Computed values

We ran a mean-field microkinetic model on rev-vdW-DF2 (worse than guessing on published processes) on thermal ALD of NiSi on Ni/Si-terminated NiSi(111) from Ni(Me-amd)2, then SiH4, then H2 (doses: 10 Pa for 2 s then 100 Pa for 10 s then 100 Pa for 10 s, with 5 s purges, Me-amd: N,N'-dimethylacetamidinate) (remark: this model missed its lab check; growth from the precursor alone may be false; the precursor already loosens a ligand as it lands; the model has no sink for the precursor's carbon, so any that stays limits growth; no growth of NiSi, with solid C favoured; that may be false, as this functional puts deposition too far uphill) and found that its net number of Ni atoms deposited per unit area per cycle at 100 °C is 0.00 atoms/nm² and its net number of Si atoms deposited per unit area per cycle at 100 °C is 0.00 atoms/nm².